DFT results

Ge3O4 [Pbam], +2.25% shear strain between [100] and [010]
functional: GGA-PBEsol
computed VBM–CBM gap: 1.5 eV

BiAsS₄ [I4̄]
functional: GGA-PBEsol
hole conductivity effective mass (directional harmonic mean): 0.795 m₀

TaPt₅ [P6̄2m]
functional: vdW-DF-cx
density of states within about 0.2 eV of the Fermi energy: 0.702 states/eV per atom

ordered AgBr₀.₅I₀.₅ [P4/mmm]
functional: GGA-PBEsol
E_form: -0.3 eV atom⁻¹

CoAg₆ [R3̄m]
functional: PET-OMat-S (machine-learned potential)
E_form: 0.2 eV atom⁻¹

BeCu₃S₄ [P4̄3m]
functional: SevenNet-0 (machine-learned potential)
bulk modulus B_0: 98 GPa

AgAuB₂O₄ [C2]
functional: MACE-MPA-0+D3(BJ) (machine-learned potential)
atomic volume: 13 Å3/atom

FePd [R-3m]
functional: vdW-DF-cx
E_form: 0.0 eV atom⁻¹

Ti₃TaAl₂N₂ [P3̄m1], P3̄m1-ordered, unlike-pair fraction 0%
functional: GGA-PBEsol
density of states within about 0.4 eV of the Fermi energy: 0.391 states/eV per atom
relative energy vs. P3m1 ordering: 10.88 meV atom⁻¹

Li₂SnF₆ [P321]
functional: r²SCAN
E_form: -3.0 eV atom⁻¹

Sr₂CrTaO₆ [I4/m]
functional: evGW0@r²SCAN
remark: not the ground state
median photon energy hν for optical transitions: 9.539 eV

Mn₅In₂Al [I4/mmm]
functional: r²SCAN
remark: doubtful: it relaxed to a cell whose proportions differ from the given one's by over 8%
minimum optical phonon frequency ω_min at the Γ point (imaginary modes negative): 95.42 cm⁻¹

Ag₆SnSO₈ [I4₁/amd], +1% (110) biaxial strain
functional: r²SCAN
ε_⊥ (normal to the (110) plane): -1.185 %

AlGaO₃ [C2/c], +1.6% equibiaxial strain in (001), other strain components zero
functional: r²SCAN
hole conductivity effective mass (directional harmonic mean): 2.053 m₀
strain-induced change in total energy: 6.693 meV atom⁻¹
average in-plane stress (tensile positive): 7.108 GPa

ZrI₂ [P3̄m1]
functional: rev-vdW-DF2
density of states within about 0.2 eV of the Fermi energy: 0.571 states/eV per atom
average band velocity magnitude at E_F: 3.170 10⁵ m/s
E − E(R3m): 110.2 meV atom⁻¹

Co₂Cu₅Al [R3̄m], uniaxial strain ∥ [0001]: -1.5%
functional: GGA-PBEsol
⟨ε_⊥⟩: 0.366 %

SrCu3Sn4O12 [Im-3]
functional: MACE-MPA-0 (machine-learned potential)
Hill shear modulus: 79.93 GPa
polycrystalline Young's modulus (Hill): 207.6 GPa
elastic stiffness constant C11: 298.8 GPa
elastic stiffness constant C12: 108.3 GPa
elastic stiffness constant C44: 71.09 GPa
Poisson's ratio ν_H in the Hill approximation: 0.299

Hg₂PbS₃ [P3̄m1]
functional: MACE-MPA-0 (machine-learned potential)
E_form: -0.1 eV atom⁻¹

HfSeBr₂ [R3m]
functional: GGA-PBEsol
remark: doubtful: it relaxed to a cell whose proportions differ from the given one's by over 8%
minimum optical phonon frequency ω_min at the Γ point (imaginary modes negative): 86.65 cm⁻¹
average high-frequency dielectric constant: 6.436
long-wavelength refractive index n_∞ averaged over polarisation directions: 2.537

ordered YAs₀.₁₂₅P₀.₃₇₅Sb₀.₅ [I4/mmm]
functional: vdW-DF-C09
remark: doubtful: it includes the strain energy of another functional's geometry
E_form: -1.4 eV atom⁻¹

In5N4P [R3m], +2% uniaxial strain along [11-20]
functional: r²SCAN-L
density of states within about 0.2 eV of the Fermi energy: 0.067 states/eV per atom

Zn3N2 [Fmmm], -3.6% uniaxial strain along [001]
functional: r²SCAN+D4
density of states within about 0.2 eV of the Fermi energy: 0.049 states/eV per atom

RhCuZn₄ [C2/m]
functional: rev-vdW-DF2
density of states within about 0.2 eV of the Fermi energy: 0.337 states/eV per atom

V₃O [I4̄2m]
functional: PET-OMAD-S (machine-learned potential)
elastic stiffness constant C44: 99.61 GPa
Poisson's ratio ν_H in the Hill approximation: 0.392
polycrystalline longitudinal elastic wave velocity v_l: 5.800 km s⁻¹
S-wave velocity of the polycrystalline material: 2.447 km s⁻¹
elastic Debye temperature θ_D: 369.5 K